DFT results

compound  space group  system  functional  remark  result
clean Rh(111)  -  band of the symmetric Ru-C stretch of CH bonded to two C and Ru (one mode per cell) at the reacting site after the step RuCp2 → Ru(C5H5)* + C5H5*, lateral cell size 1.0 nm²  r2SCAN+rVV10  such values missed their lab check in r2SCAN+rVV10; the product may have lower forms  harmonic frequency ω 313 1/cm; ν̃_harm with H replaced by ²H 302 1/cm
cubic gallium arsenide  -  substitutional hafnium impurity at the gallium site, charge 0, spin 1/2, about D2 symmetry, nucleus: Ga with 4 As at 2.44 to 2.45 Å, 8.04 Å from the atom with the most spin, mean of 4 alike  HSE06  the isotropic part lacks core polarization  gallium-69 contact hyperfine constant 9.94 MHz; axial hyperfine coupling constant b of ⁶⁹Ga (with A∥ = a + 2b) 0.36 MHz
AgCl bulk  Fm-3m  etch reaction AgCl(s) + HI(g) → AgI(g) + HCl(g)  ωB97M-V//r2SCAN+rVV10  only r2SCAN+rVV10 has a lab check's verdict  ΔE_rxn per atom removed (overall reaction) 1.76 eV
solid Fe(C5Me5)(C4H4N) (C4H4N has SMILES c1cc[n-]c1)  -  molecular crystal, space group P21/c, 4 formula units per primitive cell, an ordered model of a disordered crystal  r2SCAN-D4//rev-vdW-DF2  the same calculation in rev-vdW-DF2 missed its lab check on differences between like compounds; melting and decomposition are ignored; this method overstates metal-organics' vapor pressures, on average over tenfold  common logarithm of the equilibrium vapor pressure in Pa at 25 °C 1.2; common logarithm of the equilibrium vapor pressure in Pa at 50 °C 2.3; common logarithm of the equilibrium vapor pressure in Pa at 100 °C 4.2; common logarithm of the equilibrium vapor pressure in Pa at 150 °C 5.5; T_sub at a vapor pressure of 1 Torr 318 K
adsorbate-free amorphous Al2O3  -  one impact of a neutral 50 eV Ar atom, normal incidence, impact line 0.83 Å from an O atom 1.5 Å below the top and 1.21 Å from an Al atom 1.9 Å below the top, slab at 0 K  r2SCAN molecular dynamics  one trajectory, not a mean; a learned potential made the glass  maximum depth d_max of Ar below the topmost host atom (negative above it) 5.11 Å; minimum projectile–Al distance along the trajectory 1.62 Å; minimum projectile–O distance along the trajectory 1.54 Å; max. recoil energy (target Al atoms) 7.17 eV; max. recoil energy (target O atoms) 12.88 eV
antipolar orthorhombic (Pbca) HfO2  -  clamped to the polar phase's (101) plane at +3% biaxial strain, in its own lowest orientation  HSE06 on r2SCAN+rVV10 geometries  not checked against measurements  energy relative to the polar o-phase (Pca2_1) film 3.6 meV per formula unit
polar orthorhombic (Pca21) Hf0.5Zr0.5O2 with Sr on 3.12% of the cation sites and compensating vacancies on 1.56% of the O sites  -  clamped to the polar phase's (001) plane at -2% biaxial strain, in its own lowest orientation, one quasi-random Zr16Hf15SrO63 cell  r2SCAN+rVV10  -  volume per cation site 33.67 Å3; in-plane film stress, averaged over the two in-plane directions (tensile > 0) -1.0 GPa
rutile germania  P42/mnm  substitutional molybdenum impurity at the germanium site, total magnetic moment 1 μB for q = +1 and 2 μB for q = 0  HSE06 + one-dimensional multiphonon theory  other routes probably dominate; such values missed their lab check badly, and real capture can be far faster  electron trapping cross-section at room temperature, direct multiphonon mechanism, trap charge +1 before capture 5.8e-23 cm²; electron trapping cross-section at 150 K, direct multiphonon mechanism, trap charge +1 before capture 1.1e-22 cm²; electron trapping cross-section at 450 K, direct multiphonon mechanism, trap charge +1 before capture 4.4e-23 cm²; direct multiphonon rate coefficient for electron capture at room temperature into the defect with initial charge q = +1 1.3e-15 cm³/s; activation energy of the electron capture cross-section near 300 K, charge state +1 -0.02 eV
reaction Cu(hfac)(vtms)* → Cu(CF3C(O)CC(CF3)O)(vtms)* + H* on Al-terminated θ-CuAl2(001) precovered with 5.5 C2H5 per nm²  -  1.83 nm² cell, hfac: hexafluoroacetylacetonate, vtms: vinyltrimethylsilane, SiC5H12  optB88-vdW//rev-vdW-DF2  the same calculation in rev-vdW-DF2 missed its lab check on clean surfaces' barriers; the surface itself rearranges; the layer rearranges into a higher form than its reference, and a lower one may exist; any barrier to entering the layer is left out  Ea,app (from the gas-phase reactant) 2.05 eV
SrTiO3 in the perovskite structure with 4 Ba and 4 Hf substituting for Sr and Ti, respectively, per 8 f.u.  -  one SQS supercell, zero stress, Cc symmetry, apc ≤ bpc ≤ cpc  LDA  the same calculation in r2SCAN+rVV10 missed its lab check; the cell is polar, so this may be a frozen ferroelectric's response; omits the quantum motion that keeps real SrTiO3 non-polar  frequency of the soft mode polarized along a 70 1/cm; soft phonon frequency for polarization along b 183 1/cm; soft TO mode frequency for E ∥ c 183 1/cm; relative contribution of the soft mode to the lattice dielectric constant along a 0.12; fraction of the b-axis ionic permittivity due to the soft mode 0.14; soft-mode dielectric strength normalised to the sum over all polar phonons (E ∥ c) 0.14
HfZrO4 (HZO)  Pc  complex of a substitutional strontium impurity at the hafnium site and a substitutional nitrogen impurity at the oxygen site, polar orthorhombic phase, Hf and Zr in alternate (001) planes, charge 0, spin 1/2, on the O site with 2 Hf and 1 Zr at a mean 2.11 Å, about C1 symmetry, nucleus: O with 2 Hf at 1.99 to 2.18 Å and 1 Zr at 2.12 Å, 2.72 Å from the atom with the most spin  PBEsol on HSE06 geometries  -  isotropic hyperfine parameter a for ¹⁷O -5.74 MHz; electron–nuclear dipolar coupling constant T for ¹⁷O (A∥ = A_iso + 2T) -3.95 MHz; nuclear quadrupole coupling constant of ¹⁷O 0.84 MHz; spin-up minus spin-down electron count in the atom's Voronoi cell 0.024 electrons
a-GaZnO (Ga:Zn = 2:1)  -  Ga atom (bonded to 5 O at 1.86 to 2.10 Å), quenched sample no. 3, free of defects  LAK on r2SCAN geometries  such values missed their lab check; a learned potential made the glass  quadrupole interaction constant C_Q of the ⁷¹Ga nucleus 17.8 MHz
intermediate that forms as HCl cleaves the In–N bond of an aqueous InF2(H2O)-NHIn(OH)2(H2O) cluster representing InN  -  3 further explicit waters, etchant at 1 mol/L, its parts already together, a path on which the metal first binds the new group; at this point: with the bond whole and a new group other than water on the metal  B3LYP-D4/C-PCM  -  internuclear distance of the scissile In–N bond to the leaving group 2.206 Å; internuclear separation R(In–Cl) of the new bond 2.479 Å; angle between the newly formed bond and the leaving-group bond 98 degrees
amorphous In-Ga-Zn oxide (In:Ga:Zn = 2:3:1)  -  O atom (bonded to 2 In and 1 Ga; 3.94 Å from the defect) at an O vacancy (charge +2; the missing O was bonded to 1 In and 2 Ga; nearest metals In at 2.0 Å, Ga at 2.3 Å, Ga at 2.5 Å, Ga at 3.5 Å and Ga at 3.7 Å)  r2SCAN  such values missed their lab check; a learned potential made the glass; includes a lasting rearrangement of the glass; the sign means little, as η is near 1  ¹⁷O C_Q 2.82 MHz; EFG asymmetry parameter η 0.94
Q³ α-cristobalite SiO2(101) surface (4.9 SiOH nm⁻²)  -  band of the symmetric Hf-O stretch of O bonded to C and Hf (mixed with the O-C stretch of CH3 bonded to O; one mode per cell) at the reacting site after the step O-Hf(OMe)3* + H2S → O-Hf(OMe)2(SH)* + MeOH (earlier: Hf(OMe)4 monomer binds at O-H and loses OMe as MeOH), lateral cell size 1.6 nm²  rev-vdW-DF2  the product may have lower forms  average bond length for the stretching mode 1.927 Å
low-density a-InGaZnO4 model with ρ = 5.53 g·cm⁻³  -  In atom (bonded to 5 O; to 4 O without the defect; 2.72 Å from the defect) at an O vacancy with one H 2.5 Å away (charge -1; as H on metal; the missing O was bonded to 4 In; the metals nearest to the vacant site are In at 1.9 Å, In at 2.0 Å, In at 2.5 Å, In at 2.7 Å and Ga at 3.6 Å)  r2SCAN  such values missed their lab check, which had only other elements; a learned potential made the glass; metals trap two of the electrons, and in HSE06 such forms are almost never as stable as charge +1; includes a lasting rearrangement of the glass; the sign means little, as η is near 1  quadrupole coupling constant C_Q of ¹¹⁵In 171 MHz; EFG asymmetry parameter η 0.90
sinoite (disilicon dinitride oxide)  -  substitutional vanadium impurity at the silicon site, ground-state configuration in each charge state  r2SCAN  the supercell may bias an open shell's anisotropy; not checked against measurements  strain derivative of the formation energy in charge state 0 under tensile biaxial strain in the (001) plane -112 meV/%; strain derivative of the defect formation energy under uniaxial tension along [100], charge state 0 -68 meV/%
AlN(10-10), with one OH on each top Al and one H on each top N  -  C atom (bonded to 3 H and In; one of 3 alike) of intact adsorbed InMe3, coverage 1.08 per nm²  r2SCAN+rVV10  the surface is metastable, as it has a lower form  length of the C–H bond 1.09 Å; length of the C–In bond 2.19 Å; height along the surface normal, measured from the adsorbate-free slab's topmost heavy atom 1.8 Å
V_O with 2 N substituting for 2 adjacent O, near the amorphous HfO2/amorphous In2O3 interface  -  at a depth of 6.5 Å in amorphous In2O3 from interface 1  HISS  one site in one model; one charge is only metastable; the glass itself may hold the carrier; involves a charge at which two N have bonded as N2 or its anion; the defect moves or rebonds away from this site; includes a wider rearrangement of the stack; the same calculation in HSE06 missed its lab check  +5/+4 trap level above the valence band edge of amorphous In2O3 3.01 eV
amorphous indium gallium zinc oxide with an atomic ratio of In:Ga:Zn = 3:2:1  -  O atom (bonded to 2 In and 1 Ga at 1.84 to 2.20 Å), quenched sample no. 3, free of defects  r2SCAN with semicore states  such values missed their lab check; a learned potential made the glass  ¹⁷O C_Q 5.76 MHz
clean Re(0001)  -  ordered monolayer of the phosphonic acid C6H7O3P (R-PO(OH)2 → RPO3H* + ½ H2, R = phenyl), coverage 4.36 molecules nm⁻², 2 per surface cell  optB88-vdW on rev-vdW-DF2 geometries  not checked against measurements  reaction energy per molecule relative to the uncoated surface and gas-phase molecules (negative = favorable) -2.82 eV
c-boron nitride  -  complex of a substitutional magnesium impurity at the boron site and a substitutional carbon impurity at the boron site, charge +1, spin 1/2, about Cs symmetry, nucleus: N with 4 B at 1.55 to 1.57 Å, 2.33 Å from the atom with the most spin  PBEsol on HSE06 geometries  -  isotropic hyperfine parameter A_iso of ¹⁴N 2.72 MHz; axial part b of the ¹⁴N hyperfine interaction (A∥ = a_iso + 2b) 3.04 MHz; ¹⁴N NQCC 0.39 MHz; spin-up minus spin-down electron count in the atom's Voronoi cell 0.048 electrons
bare Mo(110)  -  band of the rock of CH3 bonded to C (mixed with the wag of CH2 bonded to C and Zn; the 4th highest in wavenumber of 5 such; 2 modes per cell) at the reacting site after the step ZnEt2 → ZnEt* + Et*, 1.1 nm² cell  rev-vdW-DF2  not checked against measurements; the product may have lower forms  IR intensity per cell from the dynamic dipole normal to the surface 0.7 km/mol
Ru(Me-amd)2(CO)2 adsorbed on Ru(0001) precovered with 3.8 NH per nm²  -  1.59 nm² cell, Me-amd: N,N'-dimethylacetamidinate  RPBE//rev-vdW-DF2  the same calculation in rev-vdW-DF2 missed its lab check on clean surfaces  adsorption energy (negative values indicate binding) 0.48 eV; ΔΔE_ads vs. clean surface (positive = weaker binding) 1.27 eV
gas-phase oxidative addition Ru(PhEt) + H2S → RuH(PhEt)(SH)  -  PhEt: ethylbenzene  transition-state theory with Eckart tunneling on PW6B95-D3(BJ)//ωB97X-D3(BJ) (ωB97X-V for some structures)  the same calculation in ωB97M-V missed its lab check on rates; in ωB97M-V at 300 °C it's limited by collisions, so only an upper bound; needs a change of spin, so may be far slower; overstated, as the saddle lies below the reactants; may be far slower at low pressure  log10(k∞/cm³ molecule⁻¹ s⁻¹) at 100 °C on the triplet surface -9.4; log10(k∞/cm³ molecule⁻¹ s⁻¹) at 200 °C on the triplet surface -9.3; log10(k∞/cm³ molecule⁻¹ s⁻¹) at 300 °C on the triplet surface -9.3; log10(k∞/cm³ molecule⁻¹ s⁻¹) at 400 °C on the triplet surface -9.3
a-InGaO (In:Ga = 2:1)  -  In atom (bonded to 5 O; 2.66 Å from the defect) at an O vacancy with one H 4.4 Å away (charge +1; as H on metal; the missing O was bonded to 1 In and 2 Ga; the metals nearest to the vacant site are Ga at 2.1 Å, Ga at 2.5 Å, In at 2.7 Å, In at 3.1 Å and Ga at 3.2 Å)  r2SCAN  such values missed their lab check, which had only other elements; a learned potential made the glass  quadrupole coupling constant C_Q of ¹¹⁵In 192 MHz; EFG asymmetry parameter η 0.73
surface reaction HCOOH_ads → CHOH_ads + O_ads on single-crystal Pt(111)  -  -  harmonic transition-state theory on rev-vdW-DF2  this method missed its lab check on barriers  log10 kf(200 °C) in s⁻¹ -3.7; log10 kf(300 °C) in s⁻¹ -1.0; log10 kf(400 °C) in s⁻¹ 0.9; log10 of the site-normalized backward rate constant in s⁻¹ at unit coverages, 300 °C 6.4; common logarithm of the reaction probability per molecule striking the surface from the gas at 300 °C -12.2
polar Pca2₁ ZrO2 with cation-site Al and anion-site Cl fractions of 6.25% and 3.12% respectively  -  no applied stress, one quasirandom Zr30Al2O62Cl2 supercell, lowest-energy route found for polarity inversion of 32 f.u., path unconstrained  HSE06 on r2SCAN+rVV10 geometries  not checked against measurements  activation barrier for ferroelectric switching 70.3 meV per formula unit
cubic Sc2O3  Ia-3  F on O's site, net spin 1 μB at charge 0 and 0 μB at charge -1  r2SCAN  one charge would lose its carrier to a band; such energies were too low in their lab check  E_abs for electron photoemission to the conduction band from q = -1 (vertical) 0.74 eV; photon energy of vertical emission on hole capture at charge -1, if radiative 3.70 eV
Si dangling bond (backed by three C) with added O near the interface of nitrided SiO2 on the polar faces of 4H-SiC  -  0.7 Å inside 4H-SiC at interface 1 with nitrided SiO2 (Si face, (0001))  HISS  one site in one model; the site was built around H, so may be tight; a lower structure may be missing; the passivant also bonds to other atoms; a nearby site is lower; a lower state of another sort isn't counted; not checked against measurements  Eb(O) at constant q = +1 (vs. free O atom, Eb > 0 means bound) 3.02 eV; oxygen binding energy referenced to the isolated atom (εF = E_VBM of 4H-SiC, positive if favorable) 3.02 eV
(0001) face of beta-Si3N4 bearing 6.0 OH and 6.0 NH species per square nanometre  -  surface O atom (bonded to Si, and to Al of the adsorbate; accepting 2 H bonds from N; 0.1 Å below the adsorbate-free surface's top heavy atom) beside intact adsorbed AlCl3, 0.67 nm⁻² coverage  PBEsol ΔSCF on r2SCAN+rVV10 geometries  its lab check passed, but had no case like this; the surface is metastable, as it has a lower form; a bond of the surface opens  binding energy Eb of the oxygen 1s level with respect to the vacuum level of the surface without adsorbates (calibrated to one measured line) 536.93 eV
MgZn7Se8  F-43m  interstitial Cl, an ordered alloy, with the pure elements as reservoirs  HSE06  a lower state may be missing; not checked against measurements  defect formation enthalpy with the Fermi energy at midgap 1.48 eV; defect charge state q (EF at midgap) 1 e; formation energy at the VBM for charge state +1 0.23 eV; formation energy at the VBM for charge state -1 3.03 eV